DFT results

## UZnGa (P63/mmc)
HSE06 results
remark: doubtful
enthalpy of formation: -0.36 eV/atom

## cubic NiLuLiSi (F-43m, No. 216)
MACE-MPA-0 (machine-learned potential) results
enthalpy of formation: -0.56 eV/atom

## triclinic Mo2Se3Te (P-1, No. 2), P-1 ordered phase, 41% dissimilar pairs
rVV10 results
enthalpy of formation: -0.42 eV/atom

## monoclinic CdNa2SiSeS3 (P2, No. 3)
r2SCAN results
enthalpy of formation: -1.03 eV/atom

## hexagonal Bi2VZr3Nb3 (P-62m, No. 189)
HSE06 results
enthalpy of formation: -0.21 eV/atom

## monoclinic Hf5TeS3 (Cm, No. 8)
r2SCAN results
enthalpy of formation: -1.11 eV/atom

## cubic CuTlF3 (Pm-3m, No. 221)
r2SCAN results
enthalpy of formation: -1.87 eV/atom

## Sc3PdNi2 (P4/mmm)
MACE-MPA-0 (machine-learned potential) results
enthalpy of formation: -0.64 eV/atom